First-principles data

PBE gives the hcp iron (0001) surface (slab thickness = 3.8 Å) (remark: doubtful) a density of states within about 0.2 eV of the Fermi level of 1.907 states/eV per atom.